We ran r2SCAN+D3(BJ) on GaIn3Sc2N6 (space group C2/m) and found that its formation energy is -0.8 eV atom⁻¹.